DFT results

Task: estimate the ωB97X-D3(BJ) result for the gas-phase protolysis Ru(CH3)Cp(CO)2 + HBr → RuCpBr(CO)2 + CH4.
Answer: distance between the Ru and C atoms of the reacting bond in the first reactant 2.12 Å, BO_Mayer(Ru–C) of the reacting bond in reactant 1 0.94, q_Hirshfeld(Ru) in the first reactant 0.33 e, reacting H-Br bond distance in reactant 2 1.42 Å and Mayer bond order of the reacting H-Br bond in the second reactant 0.99